Simulation summary

HSE predicts that a (10-10) slab of NTi2Zn MAX phase (d_slab = 12.9 Å) (remark: doubtful: it includes the strain energy of another functional's geometry) has a surface formation energy of 2.46 J m⁻².

WC gives a (100) slab of tetragonal Ba2F6Mg (I4/mmm) (d_slab = 8.0 Å) (remark: doubtful: it includes the strain energy of another functional's geometry) a surface formation energy of 0.54 J m⁻².

sX-LDA gives the (010) surface of YAlN2 (Pna21) (3.5 Å film) (remark: doubtful: it includes the strain energy of another functional's geometry) a surface formation energy of 1.48 J m⁻².

GGA-PBEsol gives a (11-20) slab of rhombohedral C4TiVZr2 (R3m) (d_slab = 6.3 Å) a surface formation energy of 3.21 J m⁻².

HSE gives a (110) slab of cubic F6K2NaZn (Fm-3m) (d_slab = 8.8 Å) (remark: doubtful: it includes the strain energy of another functional's geometry) a surface formation energy of 0.37 J m⁻².

HSE predicts that a (10-10) slab of trigonal F6Tl2Zr (P-3m1) (d_slab = 5.3 Å) has a surface formation energy of 0.11 J m⁻².

HSE predicts that a (110) slab of orthorhombic Mo2NbPt (Ama2) (d_slab = 10.2 Å) (remark: doubtful: it includes the strain energy of another functional's geometry) has a surface formation energy of 2.75 J m⁻².

PET-MAD-S 1.6 (machine-learned potential) gives the (100) surface of CaPtH4 (Immm) (7.7 Å film) a surface formation energy of 0.54 J m⁻².

HSE12 predicts that a (110) slab of cubic AlCuNbNi (F-43m) (d_slab = 10.6 Å) (remark: doubtful: it includes the strain energy of another functional's geometry) has a surface formation energy of 1.96 J m⁻².

r²SCAN gives a (11-20) slab of trigonal MgSSe3Zn3 (P3m1) (d_slab = 7.9 Å) a surface formation energy of 0.39 J m⁻².

r²SCAN gives a (11-20) slab of hexagonal AgAs2AuBa2 (P-6m2) (d_slab = 9.1 Å) a surface formation energy of 0.74 J m⁻².

N12-SX gives a (110) slab of orthorhombic AlCsSe2 (Ama2) (d_slab = 11.0 Å) (remark: doubtful: it includes the strain energy of another functional's geometry) a surface formation energy of 0.42 J m⁻².